Simulation summary

LiAlSe₂ (I4̄2d) by GGA-PBEsol => lowest optical phonon at the zone centre (negative if imaginary) 71.90 cm⁻¹, mean electronic relative permittivity 5.111, long-wavelength refractive index (mean over directions) 2.261, birefringence (extraordinary less ordinary index) 0.051
Mg₃Cu₄Sn (I4/mmm) by PET-OMat-S (machine-learned potential) => lowest optical phonon at the zone centre (negative if imaginary) 62.89 cm⁻¹
TaPt₆Sn (P4/mmm) by HSE06 => lowest optical phonon at the zone centre (negative if imaginary) 63.52 cm⁻¹
Nb₂Pd₄InGa (Pmmm) by SevenNet-l3i5 (machine-learned potential) => lowest optical phonon at the zone centre (negative if imaginary) -79.55 cm⁻¹
Ni₇CoIn₄ (P6̄m2) by MACE-MPA-0 (machine-learned potential) => lowest optical phonon at the zone centre (negative if imaginary) -71.32 cm⁻¹
Hf2BAs (Cmcm) by HSE06 => lowest optical phonon at the zone centre (negative if imaginary) 65.25 cm⁻¹
Nb4Ru2NiAl9 (P4mm) by PET-OMat-S (machine-learned potential) => lowest optical phonon at the zone centre (negative if imaginary) 46.39 cm⁻¹
Ga2ClBr5 (Pm) by PET-OMat-S+D3(BJ) (machine-learned potential) => lowest optical phonon at the zone centre (negative if imaginary) 31.21 cm⁻¹
Mg3Ga2O6 (R3m) by GGA-PBEsol => lowest optical phonon at the zone centre (negative if imaginary) 62.12 cm⁻¹, mean electronic relative permittivity 3.653, long-wavelength refractive index (mean over directions) 1.911, birefringence (extraordinary less ordinary index) -0.061
PbCr₂O₅ (P2₁/m) by CHGNet 0.3.0 (machine-learned potential) (remark: not the ground state) => lowest optical phonon at the zone centre (negative if imaginary) 21.30 cm⁻¹
In₄GeTe₃ (I4/mmm) by MACE-MPA-0 (machine-learned potential) => lowest optical phonon at the zone centre (negative if imaginary) -26.10 cm⁻¹
CaCu₂Sn₂ (P4/nmm) by SevenNet-0 (machine-learned potential) => lowest optical phonon at the zone centre (negative if imaginary) -46.19 cm⁻¹
PbP₂O₆F₂ (P3̄) by SevenNet-0+D3(BJ) (machine-learned potential) (remark: doubtful: it relaxed to a cell whose proportions differ from the given one's by over 8%) => lowest optical phonon at the zone centre (negative if imaginary) 78.16 cm⁻¹
SrAuSn₂ (Cmcm) by SevenNet-0 (machine-learned potential) => lowest optical phonon at the zone centre (negative if imaginary) -31.74 cm⁻¹
MgSc₃Au₂ (P4/mmm) by PET-OMat-S (machine-learned potential) => lowest optical phonon at the zone centre (negative if imaginary) 51.16 cm⁻¹
Rb₂SeCl₄Br₂ (I4/mmm) by PET-OMat-S+D3(BJ) (machine-learned potential) => lowest optical phonon at the zone centre (negative if imaginary) 20.91 cm⁻¹